optB88-vdW//rev-vdW-DF2 run on breakup of surface-bound CH3OH into adsorbed CH3 and OH fragments on the (0001) face of ruthenium already carrying 5.9 CO per square nanometer, 1.02 nm² cell (remark: the same calculation in rev-vdW-DF2 missed its lab check on clean surfaces' barriers) finished: forward barrier E_a,fwd, referenced to the adsorbed reactant = 1.81 eV, activation barrier for the back reaction starting from separately adsorbed products = 2.42 eV, E_TS − E(gas-phase reactant) = 0.74 eV, coverage-induced shift of the transition-state energy from its clean-surface value, both relative to the gas phase = -0.14 eV
RPBE//rev-vdW-DF2 run on bond scission in SiH3I* yielding SiH2I* + H* on Si-terminated HfSi(210) (axes chosen so that b < c < a) (remark: the barrier may be far too high, as the path may not begin at the reactant's lowest pose; it probably has a faster way to split) finished: forward barrier E_a,fwd, referenced to the adsorbed reactant = 0.42 eV, E_TS − E(gas-phase reactant) = -0.55 eV